With SG4, we obtain for orthorhombic CdZnSSe (space group Pmm2) a lowest zone-centre optic mode frequency (negative when imaginary) of 57.45 1/cm. With r2SCAN meta-GGA, we obtain for rhombohedral Cd3Sn2Se4Te (space group R3m) an average volume per atom of 25.7 A^3/atom. With rVV10, we obtain for tetragonal GaSbSe4 (space group P-42c) a compression modulus of 15 GPa. With SevenNet-l3i5 (machine-learned potential), we obtain for tetragonal AlGa2PAs2 (space group I-4m2) a compression modulus of 67 GPa. With PET-MAD-S 1.6 (machine-learned potential), we obtain for tetragonal barium zinc bismuth fluoride (BaZnBiF) (space group P4/nmm) a lowest zone-centre optic mode frequency (negative when imaginary) of 38.97 1/cm. Calculations on rhombohedral CdGaAsS (space group R3m) with r2SCAN meta-GGA (remark: doubtful) yield a c-axis phonon thermal conductivity κph at T = 300 K of 12.03 W m⁻¹ K⁻¹. Calculations on tetragonal gadolinium tin nitride (GdSnN) (space group P4/nmm) (at 1 GPa) with r2SCAN meta-GGA yield a near-Fermi-level density of states (DOS, window half-width ≈ 0.2 eV) of 0.458 states/eV per atom, a spin polarization ratio near the Fermi energy of 27.24 % and a highest spin moment of any atom of 6.872 Bohr magnetons. Calculations on orthorhombic SiS2 (space group Pna21) (+0.75% biaxial strain in the (001) plane) with HSE06 hybrid DFT yield a calculated Eg (direct) of 4.342 eV, a total energy per atom referenced to zero strain of 0.509 meV per atom and a mean biaxial stress (tension positive) of 0.476 GPa. Calculations on cubic barium strontium gold arsenide (BaSrAuAs) (space group F-43m) with MS2 yield an enthalpy of formation of -0.93 eV atom⁻¹. Calculations on trigonal Ti2Mo2S5Se3 (space group P3m1) (+2.25% shear strain between [11-20] and [1-100]) with HSE06+D3(BJ) yield a calculated band-gap energy of 0.00 eV. With DFT (PBEsol), we obtain for orthorhombic Ca8N2P2TeSe (space group Amm2) an enthalpy of formation of -1.31 eV atom⁻¹. Calculations on monoclinic magnesium vanadium oxide (Mg3VO4) (space group P2/c) with HSE06+BSE yield an Eb^exc of the direct-exciton ground state of 3.128 eV.